DFT results

r2SCAN+rVV10 shifted to the HSE06 gap run on C18H16Cl2N4Pd in #2 finished: RI (long-wavelength limit) = 1.82, high-frequency dielectric constant = 3.30, refractive index n (λ = 589 nm) = 1.86, Δn (long-wavelength limit) = 0.302, birefringence at a wavelength of 589 nm = 0.328, Abbe number Vd = 27
r2SCAN+rVV10 shifted to the HSE06 gap run on In4Se3 in Pnnm finished: RI (long-wavelength limit) = 3.54, high-frequency dielectric constant = 12.5, refractive index n (λ = 589 nm) = 4.17, Δn (long-wavelength limit) = 0.583, birefringence at a wavelength of 589 nm = 0.559, photon energy at which the direct absorption coefficient reaches 1 μm⁻¹ = 0.63 eV
r2SCAN+U+rVV10 shifted to the HSE06 gap run on CsInVBr6 in #149 finished: RI (long-wavelength limit) = 1.82, high-frequency dielectric constant = 3.29, refractive index n (λ = 589 nm) = 1.88, Δn (long-wavelength limit) = 0.048, birefringence at a wavelength of 589 nm = 0.088, photon energy at which the direct absorption coefficient reaches 1 μm⁻¹ = 2.81 eV
r2SCAN+rVV10 shifted to the HSE06 gap run on NaMgAuTe2 in #13 finished: RI (long-wavelength limit) = 2.64, high-frequency dielectric constant = 6.95, refractive index n (λ = 589 nm) = 2.95, Δn (long-wavelength limit) = 0.293, birefringence at a wavelength of 589 nm = 0.376, photon energy at which the direct absorption coefficient reaches 1 μm⁻¹ = 2.51 eV
r2SCAN+U shifted to the HSE06 gap run on NiFe2Ti3(PO4)6 in #1 finished: RI (long-wavelength limit) = 1.86, high-frequency dielectric constant = 3.46, refractive index n (λ = 589 nm) = 1.93, Δn (long-wavelength limit) = 0.040, birefringence at a wavelength of 589 nm = 0.064, photon energy at which the direct absorption coefficient reaches 1 μm⁻¹ = 2.42 eV
r2SCAN shifted to the HSE06 gap run on skutterudite iridium triphosphide in #204 finished: RI (long-wavelength limit) = 3.46, high-frequency dielectric constant = 12.0, refractive index n (λ = 589 nm) = 3.84, photon energy at which the direct absorption coefficient reaches 1 μm⁻¹ = 2.04 eV, calculated onset–gap separation (E_onset − E_gap) = 1.32 eV, photon energy at which the direct absorption coefficient reaches 10 μm⁻¹ = 3.00 eV
r2SCAN shifted to the HSE06 gap run on CaAgBiS3 in #11 finished: RI (long-wavelength limit) = 2.85, high-frequency dielectric constant = 8.10, refractive index n (λ = 589 nm) = 3.18, Δn (long-wavelength limit) = 0.109, birefringence at a wavelength of 589 nm = 0.177, photon energy at which the direct absorption coefficient reaches 1 μm⁻¹ = 2.53 eV
r2SCAN+U shifted to the HSE06 gap run on BaMnAlF7 in #15 finished: RI (long-wavelength limit) = 1.49, high-frequency dielectric constant = 2.23, refractive index n (λ = 589 nm) = 1.50, Δn (long-wavelength limit) = 0.004, birefringence at a wavelength of 589 nm = 0.004, Abbe number Vd = 97
r2SCAN shifted to the HSE06 gap run on La2OSe2 in #72 finished: RI (long-wavelength limit) = 2.52, high-frequency dielectric constant = 6.34, refractive index n (λ = 589 nm) = 2.70, Δn (long-wavelength limit) = 0.087, birefringence at a wavelength of 589 nm = 0.131, photon energy at which the direct absorption coefficient reaches 1 μm⁻¹ = 2.65 eV
r2SCAN+rVV10 shifted to the HSE06 gap run on Rb2VTe2S in #2 finished: RI (long-wavelength limit) = 2.29, high-frequency dielectric constant = 5.23, refractive index n (λ = 589 nm) = 2.61, Δn (long-wavelength limit) = 0.440, birefringence at a wavelength of 589 nm = 0.734, photon energy at which the direct absorption coefficient reaches 1 μm⁻¹ = 1.99 eV
r2SCAN+rVV10 shifted to the HSE06 gap run on Tl5SbSe4 in #12 finished: RI (long-wavelength limit) = 4.01, high-frequency dielectric constant = 16.1, refractive index n (λ = 589 nm) = 5.03, Δn (long-wavelength limit) = 0.058, birefringence at a wavelength of 589 nm = 1.239, photon energy at which the direct absorption coefficient reaches 1 μm⁻¹ = 0.61 eV
r2SCAN shifted to the HSE06 gap run on Li6NBr3 in #225 finished: RI (long-wavelength limit) = 1.86, high-frequency dielectric constant = 3.45, refractive index n (λ = 589 nm) = 1.92, Abbe number Vd = 18, photon energy at which the direct absorption coefficient reaches 1 μm⁻¹ = 3.53 eV, calculated onset–gap separation (E_onset − E_gap) = 0.15 eV
r2SCAN shifted to the HSE06 gap run on scandium zirconate in #1 finished: RI (long-wavelength limit) = 2.06, high-frequency dielectric constant = 4.23, refractive index n (λ = 589 nm) = 2.09, Δn (long-wavelength limit) = 0.032, birefringence at a wavelength of 589 nm = 0.034, Abbe number Vd = 40
r2SCAN+rVV10 shifted to the HSE06 gap run on TlCrHfSe4 in #10 finished: RI (long-wavelength limit) = 3.01, high-frequency dielectric constant = 9.07, refractive index n (λ = 589 nm) = 3.42, Δn (long-wavelength limit) = 0.258, birefringence at a wavelength of 589 nm = 0.357, photon energy at which the direct absorption coefficient reaches 1 μm⁻¹ = 1.39 eV
r2SCAN shifted to the HSE06 gap run on In7RhGeO8 in #216 finished: RI (long-wavelength limit) = 2.51, high-frequency dielectric constant = 6.29, refractive index n (λ = 589 nm) = 2.81, photon energy at which the direct absorption coefficient reaches 1 μm⁻¹ = 1.76 eV, calculated onset–gap separation (E_onset − E_gap) = 0.08 eV, photon energy at which the direct absorption coefficient reaches 10 μm⁻¹ = 2.83 eV
r2SCAN shifted to the HSE06 gap+SOC run on BaCaMgBi2 in #36 finished: RI (long-wavelength limit) = 3.41, high-frequency dielectric constant = 11.7, refractive index n (λ = 589 nm) = 3.97, Δn (long-wavelength limit) = 0.094, birefringence at a wavelength of 589 nm = 0.372, photon energy at which the direct absorption coefficient reaches 1 μm⁻¹ = 0.86 eV
r2SCAN shifted to the HSE06 gap run on Ca3AlN3 in #64 finished: RI (long-wavelength limit) = 2.22, high-frequency dielectric constant = 4.94, refractive index n (λ = 589 nm) = 2.31, Δn (long-wavelength limit) = 0.036, birefringence at a wavelength of 589 nm = 0.043, Abbe number Vd = 18
r2SCAN+rVV10 shifted to the HSE06 gap run on K2Ti(OH)6 in #148 finished: RI (long-wavelength limit) = 1.64, high-frequency dielectric constant = 2.69, refractive index n (λ = 589 nm) = 1.66, Δn (long-wavelength limit) = 0.036, birefringence at a wavelength of 589 nm = 0.034, Abbe number Vd = 34
r2SCAN shifted to the HSE06 gap run on LaCmS3 in Pnma finished: RI (long-wavelength limit) = 2.67, high-frequency dielectric constant = 7.11, refractive index n (λ = 589 nm) = 2.91, Δn (long-wavelength limit) = 0.041, birefringence at a wavelength of 589 nm = 0.048, photon energy at which the direct absorption coefficient reaches 1 μm⁻¹ = 2.36 eV
r2SCAN+rVV10 shifted to the HSE06 gap run on K2NpPuS4 in P2/m finished: RI (long-wavelength limit) = 2.41, high-frequency dielectric constant = 5.82, refractive index n (λ = 589 nm) = 2.42, Δn (long-wavelength limit) = 0.450, birefringence at a wavelength of 589 nm = 0.543, photon energy at which the direct absorption coefficient reaches 1 μm⁻¹ = 1.58 eV
r2SCAN shifted to the HSE06 gap run on Lu2PdO4 in #64 finished: RI (long-wavelength limit) = 2.32, high-frequency dielectric constant = 5.38, refractive index n (λ = 589 nm) = 2.48, Δn (long-wavelength limit) = 0.401, birefringence at a wavelength of 589 nm = 0.576, photon energy at which the direct absorption coefficient reaches 1 μm⁻¹ = 2.83 eV
r2SCAN+U shifted to the HSE06 gap run on Na5CoO4 in #61 finished: RI (long-wavelength limit) = 1.71, high-frequency dielectric constant = 2.91, refractive index n (λ = 589 nm) = 1.76, Δn (long-wavelength limit) = 0.013, birefringence at a wavelength of 589 nm = 0.008, Abbe number Vd = 15
r2SCAN+U shifted to the HSE06 gap run on BaMn2O3 in #71 finished: RI (long-wavelength limit) = 2.04, high-frequency dielectric constant = 4.17, refractive index n (λ = 589 nm) = 2.10, Δn (long-wavelength limit) = 0.036, birefringence at a wavelength of 589 nm = 0.039, Abbe number Vd = 24
r2SCAN+rVV10 shifted to the HSE06 gap run on RaThBi2 in #166 finished: RI (long-wavelength limit) = 3.88, high-frequency dielectric constant = 15.1, refractive index n (λ = 589 nm) = 3.57, Δn (long-wavelength limit) = 0.246, birefringence at a wavelength of 589 nm = 0.429, photon energy at which the direct absorption coefficient reaches 1 μm⁻¹ = 0.83 eV